First-principles data

Calculations on C on Si's site next to Hf on Si's site in beta-Si3N4 (P63/m) (charge -2, C1 symmetry) with PBEsol at r2SCAN's lattice yield a minimum C-N bond distance at the defect site of 1.312 Å.